Calculated properties

## gas-phase dissociative ionization e⁻ + AlMe(O2CH) → AlMe + O2CH⁺ (rearranged) + 2 e⁻
CCSD(T)//ωB97X-D3(BJ) results
remark: not checked against measurements
thermochemical reaction threshold ΔE(0 K): 11.72 eV

## Cl transfer from adsorbed MoCl₃ to the Mo/Si-terminated tetragonal MoSi₂(110) surface to give MoCl₂* and Cl*
r²SCAN+rVV10//rev-vdW-DF2 results
remark: this method puts whole depositions too far uphill
reaction energy with each species adsorbed separately: 0.03 eV

## zincblende InP, Al at an interstitial site (Alᵢ), charge +3, no free-carrier scattering, 1e20 defects/cm³
HSE06 (partly with r²SCAN force constants) + T-matrix and Boltzmann transport results
remark: the same calculation in r2SCAN missed its lab check on dopants that give free carriers; the defect's scattering is probably a little low
average inverse phonon lifetime due to defects at 0.5 THz: 0.015 ns⁻¹
average inverse phonon lifetime due to defects at 1 THz: 0.80 ns⁻¹
average inverse phonon lifetime due to defects at 1.5 THz: 25 ns⁻¹
average inverse phonon lifetime due to defects at 2 THz: 91 ns⁻¹
average inverse phonon lifetime due to defects at 3 THz: 65 ns⁻¹

## c-Si, substitutional Cr (Cr_{Si})
r²SCAN results
closest chromium–silicon distance, charge state 0: 2.40 angstrom
Cr off-site displacement, q = 0: 0.14 angstrom
closest chromium–silicon distance, charge state -1: 2.39 angstrom
Cr off-site displacement, q = -1: 0.07 angstrom

## Ir atom dissolved interstitially in amorphous HfSiO₄, charge +3, mean over cells' lowest sites
r²SCAN results
remark: a learned potential made the glass
net Bader charge of Ir: 1.42 e
net spin moment: 0.7 μB

## surface reaction N₂H₄* → NH₂NH* + H* on the (111) face of iridium at an initial methylcyclopentadienyl (MeCp) coverage of 1.9 nm⁻², 1.61 nm² cell
r²SCAN+rVV10//rev-vdW-DF2 results
remark: the same calculation in rev-vdW-DF2 missed its lab check on clean surfaces' barriers
reaction barrier measured from the adsorbed reactant: 0.75 eV
reverse reaction barrier with respect to separately adsorbed products: 1.09 eV

## bare Co(0001), surface Co atom (bonded to 9 Co, and to Cl and Mo of the adsorbate; 0.1 Å above the adsorbate-free surface's top heavy atom) beside reacted MoO2Cl2 (split into ClMoO2 (on Co) and Cl (on Co)), coverage 1.19 per nm²
r²SCAN ΔSCF on r²SCAN+rVV10 geometries results
remark: its lab check passed, but had no case like this; its calibration, in a metal, may not carry over; other products may be lower; about the mean of a spin-split line
Fermi-referenced Co 2p3/2 XPS binding energy calibrated to a single measured peak: 778.29 eV

## bare TiN(100), RuO4 adsorbed on a full inhibitor layer of isopropanol (bound by iPrOH → C3H7O* + ½ H2; 5.0 per nm²), 1.78 nm² cell, gas at 10 Pa
transition-state theory on r²SCAN+rVV10 results
remark: not checked against measurements; with estimated vibrations
lg θeq for molecular adsorption at 250 °C, with no reactions considered: 0.0